DFT results

We ran Boltzmann equation in r2SCAN+rVV10 on zinc-blende BeSe (temperature: 300) and found that its mean κ_lat at room temperature obtained by solving the phonon Boltzmann equation with r2SCAN force constants is 105.32 W m⁻¹ K⁻¹, its smallest eigenvalue of the κL tensor at room temperature (r2SCAN-BTE) is 105.32 W m⁻¹ K⁻¹, its r2SCAN Boltzmann-transport lattice thermal conductivity anisotropy (highest/lowest direction) at room temperature is 1.00, its mean relative phonon linewidth at room temperature (dispersion-corrected r2SCAN) is 0.2 % and its off-diagonal share of the lattice thermal conductivity at room temperature from r2SCAN Boltzmann transport is 0.35 %.
We ran Boltzmann equation in r2SCAN on AlBO3 [#182] (temperature: 300, grain: 20) and found that its mean κ_lat at room temperature obtained by solving the phonon Boltzmann equation with r2SCAN force constants is 30.11 W m⁻¹ K⁻¹, its smallest eigenvalue of the κL tensor at room temperature (r2SCAN-BTE) is 29.65 W m⁻¹ K⁻¹, its r2SCAN Boltzmann-transport lattice thermal conductivity anisotropy (highest/lowest direction) at room temperature is 1.05, its mean relative phonon linewidth at room temperature (BTE, r2SCAN) is 0.69 %, its off-diagonal share of the lattice thermal conductivity at room temperature from r2SCAN Boltzmann transport is 1.27 % and its average lattice thermal conductivity at room temperature for a grain size of 20 nm (r2SCAN) is 12.0 W m⁻¹ K⁻¹.
When CaPt3O6 [#65] (temperature: 300) is calculated with Boltzmann equation in r2SCAN, the mean κ_lat at room temperature obtained by solving the phonon Boltzmann equation with r2SCAN force constants is 42.62 W m⁻¹ K⁻¹, the smallest eigenvalue of the κL tensor at room temperature (r2SCAN-BTE) is 35.44 W m⁻¹ K⁻¹, the r2SCAN Boltzmann-transport lattice thermal conductivity anisotropy (highest/lowest direction) at room temperature is 1.42, the mean relative phonon linewidth at room temperature (BTE, r2SCAN) is 0.58 % and the off-diagonal share of the lattice thermal conductivity at room temperature from r2SCAN Boltzmann transport is 0.38 %.
When Li5Mn4Ga5CrTe15 [Cm] (temperature: 300) is calculated with Boltzmann equation in r2SCAN (remark: without scattering by spins), the mean κ_lat at room temperature obtained by solving the phonon Boltzmann equation with r2SCAN force constants is 0.96 W m⁻¹ K⁻¹, the smallest eigenvalue of the κL tensor at room temperature (r2SCAN-BTE) is 0.67 W m⁻¹ K⁻¹ and the r2SCAN Boltzmann-transport lattice thermal conductivity anisotropy (highest/lowest direction) at room temperature is 1.68.
We ran Boltzmann equation in r2SCAN on CuHg2AlSe4 [#121] (temperature: 300) and found that its mean κ_lat at room temperature obtained by solving the phonon Boltzmann equation with r2SCAN force constants is 0.90 W m⁻¹ K⁻¹, its smallest eigenvalue of the κL tensor at room temperature (r2SCAN-BTE) is 0.62 W m⁻¹ K⁻¹, its r2SCAN Boltzmann-transport lattice thermal conductivity anisotropy (highest/lowest direction) at room temperature is 1.66, its mode-averaged phonon linewidth normalized by frequency at room temperature with the r2SCAN meta-GGA is 6.3 % and its off-diagonal share of the lattice thermal conductivity at room temperature from r2SCAN Boltzmann transport is 12.41 %.
When ZnBeS2 [#115] (temperature: 300) is calculated with Boltzmann equation in r2SCAN, the mean κ_lat at room temperature obtained by solving the phonon Boltzmann equation with r2SCAN force constants is 27.63 W m⁻¹ K⁻¹, the lowest directional κL at room temperature (r2SCAN) is 20.8 W m⁻¹ K⁻¹, the r2SCAN Boltzmann-transport lattice thermal conductivity anisotropy (highest/lowest direction) at room temperature is 1.49, the mean relative phonon linewidth at room temperature (BTE, r2SCAN) is 0.61 % and the off-diagonal share of the lattice thermal conductivity at room temperature from r2SCAN Boltzmann transport is 0.25 %.
When alpha-V2O5 [Pmmn] (temperature: 300) is calculated with Boltzmann equation in r2SCAN+rVV10, the mean κ_lat at room temperature obtained by solving the phonon Boltzmann equation with r2SCAN force constants is 6.98 W m⁻¹ K⁻¹, the lowest directional κL at room temperature (r2SCAN+vdW) is 3.67 W m⁻¹ K⁻¹, the r2SCAN Boltzmann-transport lattice thermal conductivity anisotropy (highest/lowest direction) at room temperature is 2.99, the mean relative phonon linewidth at room temperature (dispersion-corrected r2SCAN) is 2.4 % and the off-diagonal share of the lattice thermal conductivity at room temperature from r2SCAN Boltzmann transport is 5.60 %. In the lab, it shows a thermal conductivity of 4.4 W/(m K) (298 K).
When BaTa2Se4 [#57] (temperature: 300) is calculated with Boltzmann equation in r2SCAN, the mean κ_lat at room temperature obtained by solving the phonon Boltzmann equation with r2SCAN force constants is 3.78 W m⁻¹ K⁻¹, the smallest eigenvalue of the κL tensor at room temperature (r2SCAN-BTE) is 1.88 W m⁻¹ K⁻¹, the r2SCAN Boltzmann-transport lattice thermal conductivity anisotropy (highest/lowest direction) at room temperature is 2.77, the mean relative phonon linewidth at room temperature (BTE, r2SCAN) is 0.64 % and the off-diagonal share of the lattice thermal conductivity at room temperature from r2SCAN Boltzmann transport is 2.37 %.
We ran Boltzmann equation in r2SCAN+rVV10 on Sr3LaBi3 [#161] (temperature: 300) and found that its mean κ_lat at room temperature obtained by solving the phonon Boltzmann equation with r2SCAN force constants is 1.29 W m⁻¹ K⁻¹, its smallest eigenvalue of the κL tensor at room temperature (r2SCAN-BTE) is 1.21 W m⁻¹ K⁻¹, its r2SCAN Boltzmann-transport lattice thermal conductivity anisotropy (highest/lowest direction) at room temperature is 1.21, its mean relative phonon linewidth at room temperature (BTE, r2SCAN) is 1.55 % and its off-diagonal share of the lattice thermal conductivity at room temperature from r2SCAN Boltzmann transport is 11.29 %.
When BaLa2ZnTe5 [#140] (temperature: 300) is calculated with Boltzmann equation in r2SCAN, the mean κ_lat at room temperature obtained by solving the phonon Boltzmann equation with r2SCAN force constants is 0.42 W m⁻¹ K⁻¹, the smallest eigenvalue of the κL tensor at room temperature (r2SCAN-BTE) is 0.35 W m⁻¹ K⁻¹, the r2SCAN Boltzmann-transport lattice thermal conductivity anisotropy (highest/lowest direction) at room temperature is 1.29, the mean relative phonon linewidth at room temperature (BTE, r2SCAN) is 7.32 % and the off-diagonal share of the lattice thermal conductivity at room temperature from r2SCAN Boltzmann transport is 40.49 %.
When Tl2GeTe3 [#14] (temperature: 300) is calculated with Boltzmann equation in r2SCAN+rVV10, the mean κ_lat at room temperature obtained by solving the phonon Boltzmann equation with r2SCAN force constants is 0.25 W m⁻¹ K⁻¹, the smallest eigenvalue of the κL tensor at room temperature (r2SCAN-BTE) is 0.23 W m⁻¹ K⁻¹, the r2SCAN Boltzmann-transport lattice thermal conductivity anisotropy (highest/lowest direction) at room temperature is 1.21, the mean relative phonon linewidth at room temperature (BTE, r2SCAN) is 6.27 % and the off-diagonal share of the lattice thermal conductivity at room temperature from r2SCAN Boltzmann transport is 42.57 %. As measured, Tl2GeTe3 (Tl2SnTe3 type, Pnma) has a thermal conductivity of 0.29 W/(m K) (298 K, lattice part).
We ran Boltzmann equation in r2SCAN+rVV10 on BeAl2SiN4 [I-4] (temperature: 300, grain: 20) and found that its mean κ_lat at room temperature obtained by solving the phonon Boltzmann equation with r2SCAN force constants is 138.17 W m⁻¹ K⁻¹, its smallest eigenvalue of the κL tensor at room temperature (r2SCAN-BTE) is 130.09 W m⁻¹ K⁻¹, its r2SCAN Boltzmann-transport lattice thermal conductivity anisotropy (highest/lowest direction) at room temperature is 1.09, its mean relative phonon linewidth at room temperature (BTE, r2SCAN) is 0.20 %, its off-diagonal share of the lattice thermal conductivity at room temperature from r2SCAN Boltzmann transport is 0.08 % and its average κ_lat (r2SCAN+vdW, 300 K, grain size 20 nm) is 20.8 W m⁻¹ K⁻¹.